Calculated properties

Compound, Symmetry, Case, Method, Remark, "Lowest principal value of the migration dipole tensor, P_saddle − ⟨P_ground⟩ with the ground state averaged over its orientations (positive when it dilates the lattice) [eV]", "Middle eigenvalue of ΔP = P_saddle − ⟨P_ground state⟩, with ⟨ ⟩ the average over orientations (positive for lattice expansion) [eV]", "Maximum eigenvalue of the elastic dipole difference P_saddle − ⟨Pgs⟩, with ⟨ ⟩ the average over orientations (positive = expansive) [eV]"
rhodium (Rh), -, "diffusion of interstitial carbon, path: the lowest for long-range travel", r²SCAN, the same calculation in PBEsol missed its lab check, -5.5, 10.4, 10.4
o-hafnium oxide, "Pca2_1, orthorhombic", "diffusion of interstitial tungsten, path: the lowest for long-range travel along one line, charge +2", r²SCAN, not checked against measurements, -25.4, 5.3, 8.3
4H-silicon carbide, -, "diffusion of interstitial arsenic, path: the lowest for long-range travel within one plane, charge +1", r²SCAN, a change of spin could lower the barrier; a rival form or path lies close; the supercell may bias an open shell's anisotropy; not checked against measurements, -19.1, -4.2, -2.4
rock-salt ZrN, Fm-3m, "O migration by the vacancy mechanism, path: the lowest for long-range travel, on N's site, paired with a vacancy of N", GGA-PBEsol, a rival form or path lies close; not checked against measurements, 4.1, 10.4, 21.0
gallium phosphide (GaP), -, "vacancy-assisted diffusion of substitutional silicon on gallium sites, path: the lowest for long-range travel, charge -2", HSE, not checked against measurements, -5.1, -3.6, 5.3
zinc-blende GaAs, F-43m, "Li migration by the interstitial mechanism, path: the lowest for long-range travel, charge +1", GGA-PBEsol, a rival form or path lies close; the same calculation in r2SCAN missed its lab check, -0.6, 1.8, 1.8
Mo, Im-3m, "He migration by the interstitial mechanism, path: the lowest for long-range travel", GGA-PBEsol, this method missed its lab check, -1.1, 0.9, 1.4
HZO (HfZrO4), "Pc, monoclinic", "diffusion of interstitial bromine, an ordered alloy, path: the lowest for long-range travel along one line, charge +1", HSE, a rival form or path lies close; not checked against measurements, -14.7, -7.1, 17.3
hexagonal lanthanum oxide, "P-3m1, trigonal", "diffusion of interstitial tungsten, path: the lowest for long-range travel within one plane, charge +2", GGA-PBEsol, not checked against measurements, 4.9, 14.9, 30.9
cubic BAs, F-43m, "Li migration by the interstitial mechanism, path: the lowest for long-range travel, charge +1", HSE, not checked against measurements, -2.2, 4.7, 4.7
α-alumina, -, "vacancy-assisted diffusion of substitutional hafnium on aluminum sites, path: the lowest for long-range travel within one plane, charge -2", HSE, not checked against measurements, 0.0, 3.4, 19.3
monoclinic gallium oxide, -, "vacancy-assisted diffusion of substitutional titanium on gallium sites, path: the lowest for long-range travel along one line, charge -2", HSE, not checked against measurements, -3.9, 10.8, 12.1